{"compound": "InN4PZn2", "space_group": "Pmn21", "method": "AMSET without the carriers' screening of phonons (r²SCAN's bands fitted to HSE06's, with spin-orbit coupling)", "share of polar phonons in the pure crystal's scattering of electrons at 900 K [%]": 95, "ratio of the best axis's peak power factor with electrons at 900 K by AMSET to the worst axis's at that doping": 1.4, "peak power factor with electrons at 900 K by AMSET along the best axis [μW/(cm K²)]": 4.9, "conductivity with 10¹⁹ electrons per cm³ at 900 K by AMSET [S/cm]": 41, "mobility with 10¹⁹ electrons per cm³ at 900 K by AMSET [cm²/(V s)]": 26}
{"compound": "Be2CdSe3", "space_group": "Fdd2", "method": "AMSET without the carriers' screening of phonons (r²SCAN's bands fitted to HSE06's, with spin-orbit coupling)", "share of polar phonons in the pure crystal's scattering of electrons at 900 K [%]": 97, "ratio of the best axis's peak power factor with electrons at 900 K by AMSET to the worst axis's at that doping": 1.5, "peak power factor with electrons at 900 K by AMSET along the best axis [μW/(cm K²)]": 14.6, "conductivity with 10¹⁹ electrons per cm³ at 900 K by AMSET [S/cm]": 33, "mobility with 10¹⁹ electrons per cm³ at 900 K by AMSET [cm²/(V s)]": 21}
{"compound": "STeW", "space_group": "P-3m1", "method": "AMSET without the carriers' screening of phonons (r²SCAN's bands fitted to HSE06's, with spin-orbit coupling)", "share of polar phonons in the pure crystal's scattering of electrons at 900 K [%]": 55, "ratio of the best axis's peak power factor with electrons at 900 K by AMSET to the worst axis's at that doping": 6.1, "peak power factor with electrons at 900 K by AMSET along the best axis [μW/(cm K²)]": 102.6, "conductivity with 10¹⁹ electrons per cm³ at 900 K by AMSET [S/cm]": 47, "mobility with 10¹⁹ electrons per cm³ at 900 K by AMSET [cm²/(V s)]": 25}
{"compound": "tetragonal calcium tungstate", "method": "AMSET without the carriers' screening of phonons (r²SCAN's bands fitted to HSE06's, with spin-orbit coupling)", "share of polar phonons in the pure crystal's scattering of electrons at 900 K [%]": 98, "ratio of the best axis's peak power factor with electrons at 900 K by AMSET to the worst axis's at that doping": 1.7, "peak power factor with electrons at 900 K by AMSET along the best axis [μW/(cm K²)]": 1.4, "conductivity with 10¹⁹ electrons per cm³ at 900 K by AMSET [S/cm]": 0.00, "mobility with 10¹⁹ electrons per cm³ at 900 K by AMSET [cm²/(V s)]": 0.0}
{"compound": "AsInSeZn", "space_group": "R3m", "method": "AMSET without the carriers' screening of phonons (r²SCAN's bands fitted to HSE06's, with spin-orbit coupling)", "share of polar phonons in the pure crystal's scattering of electrons at 900 K [%]": 95, "ratio of the best axis's peak power factor with electrons at 900 K by AMSET to the worst axis's at that doping": 1.0, "peak power factor with electrons at 900 K by AMSET along the best axis [μW/(cm K²)]": 6.8, "conductivity with 10¹⁹ electrons per cm³ at 900 K by AMSET [S/cm]": 287, "mobility with 10¹⁹ electrons per cm³ at 900 K by AMSET [cm²/(V s)]": 179}
{"compound": "Al2Cu2S3Te", "space_group": "C2", "method": "AMSET without the carriers' screening of phonons (r²SCAN's bands fitted to HSE06's, with spin-orbit coupling)", "share of polar phonons in the pure crystal's scattering of electrons at 900 K [%]": 97, "ratio of the best axis's peak power factor with electrons at 900 K by AMSET to the worst axis's at that doping": 1.1, "peak power factor with electrons at 900 K by AMSET along the best axis [μW/(cm K²)]": 11.7, "conductivity with 10¹⁹ electrons per cm³ at 900 K by AMSET [S/cm]": 69, "mobility with 10¹⁹ electrons per cm³ at 900 K by AMSET [cm²/(V s)]": 43}
{"compound": "calcium indate", "space_group": "Fd-3m", "method": "AMSET without the carriers' screening of phonons (r²SCAN's bands fitted to HSE06's, with spin-orbit coupling)", "share of polar phonons in the pure crystal's scattering of electrons at 900 K [%]": 99, "ratio of the best axis's peak power factor with electrons at 900 K by AMSET to the worst axis's at that doping": 1.0, "peak power factor with electrons at 900 K by AMSET along the best axis [μW/(cm K²)]": 2.8, "conductivity with 10¹⁹ electrons per cm³ at 900 K by AMSET [S/cm]": 22, "mobility with 10¹⁹ electrons per cm³ at 900 K by AMSET [cm²/(V s)]": 14}
{"compound": "InRbTe2", "space_group": "I4/mcm", "method": "AMSET without the carriers' screening of phonons (r²SCAN's bands fitted to HSE06's, with spin-orbit coupling)", "share of polar phonons in the pure crystal's scattering of electrons at 900 K [%]": 98, "ratio of the best axis's peak power factor with electrons at 900 K by AMSET to the worst axis's at that doping": 2.4, "peak power factor with electrons at 900 K by AMSET along the best axis [μW/(cm K²)]": 15.1, "conductivity with 10¹⁹ electrons per cm³ at 900 K by AMSET [S/cm]": 29, "mobility with 10¹⁹ electrons per cm³ at 900 K by AMSET [cm²/(V s)]": 18}